First-principles data

Compound	Symmetry	System	Functional	Remark	Ionization potential [eV]
ZnCd2Se3(11-20) surface	P3m1, no. 156	film 10.5 angstroms in thickness	PBEsol+D3	-	5.67
Ga2Al3As3Sb2	I-4m2	(100) surface, 8.3 Å film	HSE06	-	5.23
anti-Ruddlesden-Popper Na4OI2(100) surface	-	film 11.6 angstroms in thickness	HSE06	-	5.28
AgCsS3(110) surface	C2/c, no. 15	film 10.3 angstroms in thickness	PBEsol	doubtful: a label or description may not fit the structure that was computed	4.85
ZrTiSnS6	-	neutral Zr-on-Sn antisite in a sheet, 36-atom cell	PBEsol	-	6.33
SnPb5S6(010) surface	C2/m, no. 12	film 12.5 angstroms in thickness	LDA	-	4.46
Al2Ga3N2P3(010) surface	Cm, no. 8	film 5.3 angstroms in thickness	HSE06	-	5.84
H3CdSI3	P1, no. 1	two-dimensional crystal, number of layers: 1	LDA	doubtful	5.92
Si2CGe(100) surface	Fmm2, no. 42	film 5.2 angstroms in thickness	LDA	-	5.00
CdCa2Sb2(010) surface	Pnma, no. 62	film 9.2 angstroms in thickness	HISS+SOC	-	4.23
Mo5S7SeTe2	-	sheet	HSE06	doubtful	5.90
ScTlGeCl6	P312	(11-20) surface, 10.0 Å film	HSEsol	-	7.31